Simulation summary

niobium nitride contact on β-Ga2O3(001)
functional: r²SCAN with HSE06 band edges
remark: this method failed its lab check
n-type barrier height: 0.28 eV
p-type barrier height: 3.90 eV

substitutional La on the Ti site at the C49-TiSi2(131)/Si(111) interface, 1.3×10¹⁴ atoms/cm²
functional: HSE06
remark: an idealized interface; the same calculation in r2SCAN failed its lab check
relative energy of the impurity substituting for Ti in the first C49-TiSi2 atomic layer, referenced to the main interface site: 0.00 eV
impurity energy on the titanium sublattice deep inside C49-TiSi2, measured from the main interface site: 3.30 eV

titanium disilicide contact on β-Ga2O3(100)
functional: r²SCAN with HSE06 band edges
remark: this method failed its lab check
n-type barrier height: 0.01 eV
p-type barrier height: 4.18 eV

defect chalcopyrite zinc aluminum telluride (100) on a tetragonal barium calcium tungstate (110) substrate
functional: r²SCAN+rVV10 with HSE06 band edges
barrier height for holes going from ZnAl2Te4 to Ba2CaWO6: 1.21 eV
barrier height for electrons going from Ba2CaWO6 to ZnAl2Te4: -0.84 eV

rhombohedral MgPSe3(0001) on a cubic ScPdSb(110) substrate
functional: r²SCAN+rVV10 with HSE06 band edges
barrier height for holes going from MgPSe3 to ScPdSb: -1.95 eV
barrier height for electrons going from ScPdSb to MgPSe3: 0.65 eV

body-centered cubic tungsten(100)/post-perovskite CaPtO3(011)
functional: r²SCAN+rVV10
minimum interfacial distance: 1.88 angstrom
interfacial dipole: -1.14 eV

P-62m Pd2Ge(11-21) on R3m RbIO3(11-20)
functional: r²SCAN+rVV10
remark: this method failed a lab check: work of separation
separation work: 0.46 J/m²

tantalum disilicide (10−11) covered by nickel monoaluminide (110)
functional: r²SCAN+rVV10
ideal work of separation (W_sep): 3.00 J/m²
Wad (capped at 2γ_metal): 3.00 J/m²
wetting angle θ: 60 degrees
vertical distance across the interface: 1.48 angstrom

cubic zinc sulfide (110) on a cubic copper(I) chloride (110) substrate
functional: r²SCAN+rVV10 with dielectric-dependent hybrid r²SCAN band edges
remark: not checked against measurements
barrier height for holes going from ZnS to CuCl: -0.81 eV
barrier height for electrons going from CuCl to ZnS: 0.10 eV

hexagonal beryllium oxide (11-20)/sillenite-type Bi12GeO20(100)
functional: r²SCAN+rVV10
minimum interfacial distance: 1.60 angstrom

YIr2 on GaAs(110)
functional: r2SCAN
interface energy per unit area: 0.45 J/m²

diplatinum silicide contact on silicon(100), with segregated Hf
functional: r²SCAN with HSE06 band edges
remark: this method failed its lab check
n-type barrier height: 0.41 eV
p-type barrier height: 0.71 eV

interface of β-Al1.5Ga0.5O3 with β-Al0.5Ga1.5O3 (substrate: β-Al0.5Ga1.5O3(001))
functional: a dielectric-dependent hybrid + SOC
remark: this method failed a lab check: barrier for holes
barrier height for holes going from β-Al1.5Ga0.5O3 to β-Al0.5Ga1.5O3: -0.270 eV

I-4 Ni3P(110) on P63/mmc BN(0001)
functional: r²SCAN+rVV10
remark: this method failed a lab check: work of separation
separation work: 0.52 J/m²

amorphous Ti0.6Zr0.4O2 on GaN
functional: dielectric-dependent PBE0
remark: a learned potential made the glass
computed band gap of the dielectric: 4.969 eV

interface of bismuth indate with strontium stannate (substrate: KTaO3(001))
functional: a dielectric-dependent hybrid + SOC
barrier height for holes going from BiInO3 to SrSnO3: 1.497 eV
computed energy gap of BiInO3: 3.575 eV
computed energy gap of SrSnO3: 4.530 eV

largely disordered Lu3Ir on top of amorphous hafnium silicate, with 2 O/nm² at the interface
functional: r²SCAN with HSE06 band edges
remark: a learned potential made the glass; doubtful
p-type barrier height: 5.032 eV

Ti5Sn3 contact on c-BN(001)
functional: r²SCAN with HSE06 band edges
remark: this method failed its lab check
n-type barrier height: 2.75 eV
p-type barrier height: 3.03 eV

rhenium monosilicide contact on diamond(110)
functional: r²SCAN with HSE06 band edges
remark: this method failed its lab check
n-type barrier height: 4.44 eV
p-type barrier height: 0.86 eV

O as an interstitial at the interface of Er3Si5(0001) on Si(111), 1.3×10¹⁴ per cm²
functional: r2SCAN
remark: another sort of site lies lower; an idealized interface; this method failed its lab check
segregation energy from bulk Si: -1.75 eV
dopant energy at the interface relative to that in bulk Er3Si5: -1.10 eV
dopant energy difference (Er3Si5 interior minus Si interior): -0.65 eV
n-type SBH modulation by the interfacial dopant, relative to the undoped contact: 0.08 eV

Sc5Si3 on Si(110), with segregated S
functional: r²SCAN with HSE06 band edges
remark: this method failed its lab check
n-type barrier height: 0.22 eV
p-type barrier height: 0.90 eV

P63/mmc Co(0001) on Pm-3n Nb3Sn(111)
functional: r²SCAN+rVV10
separation work: 3.52 J/m²
minimum interfacial distance: 2.37 angstrom
Φ(Co) − Φ(Nb3Sn): 1.28 eV

silicon in titanium
functional: r2SCAN
stacking-fault energy slope: -26.252 mJ/m² per at.%
SFE of the solute-free matrix: 349.498 mJ/m²
solute relaxation volume: -7.169 Å³

diplatinum silicide contact on silicon(100)
functional: r²SCAN with HSE06 band edges
n-type barrier height: 0.57 eV
p-type barrier height: 0.55 eV
expt.: Pt2Si on Si: Schottky barrier for electrons = 0.78 eV